{"formula": "gaseous Ge(OH)(acac)", "case": "name: (acetylacetonato)(hydroxo)germanium", "xc": "binary-encounter-Bethe (BEB) theory on Hartree-Fock orbitals with an ωB97M-V threshold", "remark": "this method missed its lab check", "peak total electron-impact ionization cross section [Å²]": 18.2}
{"formula": "gaseous LaCl2(OEt)", "case": "name: dichloro(ethoxo)lanthanum", "xc": "binary-encounter-Bethe (BEB) theory on Hartree-Fock orbitals with an ωB97M-V threshold", "remark": "not checked against measurements", "peak total electron-impact ionization cross section [Å²]": 18.0, "electron energy at the peak of the ionization cross section [eV]": 74}
{"formula": "gaseous BMeI", "case": "name: iodo(methyl)boron", "xc": "binary-encounter-Bethe (BEB) theory on Hartree-Fock orbitals with an ωB97M-V threshold", "remark": "this method missed its lab check", "peak total electron-impact ionization cross section [Å²]": 10.3}
{"formula": "gaseous SnFBr", "case": "name: bromofluorotin", "xc": "binary-encounter-Bethe (BEB) theory on Hartree-Fock orbitals with an ωB97M-V threshold", "remark": "this method missed its lab check", "peak total electron-impact ionization cross section [Å²]": 8.45}